With RPBE ΔSCF on r2SCAN+rVV10 geometries, we obtain for an F atom (in F3S; bonded to S; one of 3 alike) of reacted SF4 (split into F3S (on Ir) and F (on Ir)) on uncovered (111) face of iridium (0.98 nm⁻² coverage) (remark: its lab check passed, but had no case like this; other products may be lower) a F 1s binding energy (referenced to the Fermi level, calibrated to one measured line) of 684.12 eV. With hybrid DFT (HSE06), we obtain for an aluminum substitutional on zirconium complexed with an oxygen vacancy (AlZr–VO) in ordered Hf₀.₅Zr₀.₅O₂ [#7] (polar orthorhombic phase, Hf and Zr in alternate (001) planes, charge +2, spin 1/2, on the O site with 2 Hf and 2 Zr at a mean 2.19 Å, about C1 symmetry, nucleus: O with 2 Zr at 2.04 to 2.29 Å and 1 Hf at 2.07 Å, 2.61 Å from the atom with the most spin) a p-projected spin magnetization within the atom's PAW sphere of 0.059 electrons. Calculations on MoO2Cl2 adsorbed on a full inhibitor layer of 2,2,6,6-tetramethyl-3,5-heptanedione (enol) (bound by Hthd + OH* → C11H19O2* + H2O; 1.4 per nm²) on amorphous SiO₂ with 4.1 OH per 100 Å² of surface (1.45 nm² supercell) with rev-vdW-DF2//r2SCAN+rVV10 (remark: not checked against measurements; one patch of a glass that a learned potential made; the reference layer relaxed to a lower form; the slab has a lower form) yield an adsorption energy for molecular (undissociated) adsorption, negative if favorable of -0.42 eV. With RPBE//rev-vdW-DF2, we obtain for the reaction CH2C* → CHC* + H* on Co/Si-terminated CoSi(100) (remark: not checked against measurements) a reaction energy for separately adsorbed reactants and products of 0.52 eV.